amorphous SiO2 with 4.1 OH/nm², reaction OH* + phenol → OPh* + H2O, A = 1.45 nm², P = 10 Pa by transition-state theory on HSE06-D3(BJ)//r2SCAN+rVV10 (remark: r2SCAN+rVV10 missed its lab check on sticking probabilities; one patch of a glass that a learned potential made; the adsorbed and transition states count from slightly different forms of the surface; the slab has a lower form) -> Arrhenius activation energy of the reaction from the adsorbed state (250 °C) 1.47 eV, log10 of the rate constant of the reaction from the adsorbed state in s⁻¹ (250 °C) -1.0
bare Co(0001) surface, reaction C6H6N* + H2O → aniline + OH* at a full inhibitor layer of aniline (bound by aniline → C6H6N* + ½ H2; 2.0 per nm²), A = 1.47 nm², P = 10 Pa by transition-state theory on r2SCAN+rVV10 (remark: this method missed its lab check on layers' densities and losses; an unconfirmed saddle; includes a rearrangement of the surface; the reference surface isn't in its lowest form; the saddle covers only part of the step; the top comes before the co-reactant splits; with estimated vibrations) -> Arrhenius activation energy of the reaction from the adsorbed state (250 °C) 0.48 eV, log10 of the prefactor of the reaction from the adsorbed state in s⁻¹ (250 °C) 14.2, log10 of the rate constant of the reaction from the adsorbed state in s⁻¹ (250 °C) 9.7
NH2/NH-terminated amorphous Si3N4 (4.3 NH2/nm², 4.3 NH/nm²), reaction N-H* + Ru(tmm)(CO)3 → N-Ru(CO)3(tmm·H)* (Ru(tmm)(CO)3 = tricarbonyl(trimethylenemethane)ruthenium) at a full inhibitor layer of benzenethiol (bound by PhSH + NH2* → C6H5S* + NH3; 3.4 per nm²), less one molecule per cell,, A = 1.16 nm², P = 10 Pa by transition-state theory on ωB97M-V//r2SCAN+rVV10 (remark: not checked against measurements; its edge-sharing tetrahedra may be unusually reactive; one patch of a glass that a learned potential made; the slab has a lower form; with estimated vibrations) -> Arrhenius activation energy of the reaction from the adsorbed state (250 °C) 1.64 eV, log10 of the rate constant of the reaction from the adsorbed state in s⁻¹ (250 °C) -2.7, log10 of the reverse rate constant in s⁻¹ (250 °C) 2.7, log10 of the forward rate per site in s⁻¹, ignoring the reverse reaction (250 °C) -11.3
a-Si2N2O with mixed termination (1.7 NH2 + 3.4 OH + 3.4 NH per nm²), reaction O-H* + Ge2H6 → O-GeH2(GeH3)* + H2, A = 1.18 nm², P = 10 Pa by transition-state theory on r2SCAN+rVV10 (remark: this method missed its lab check on sticking probabilities; its edge-sharing tetrahedra may be unusually reactive; one patch of a glass that a learned potential made; the slab has a lower form; with estimated vibrations) -> Arrhenius activation energy of the reaction from the adsorbed state (250 °C) 1.66 eV, log10 of the prefactor of the reaction from the adsorbed state in s⁻¹ (250 °C) 11.2, log10 of the rate constant of the reaction from the adsorbed state in s⁻¹ (250 °C) -4.8, log10 of the reverse rate constant in s⁻¹ (250 °C) -2.0, log10 of the reaction probability per collision (250 °C) -17.2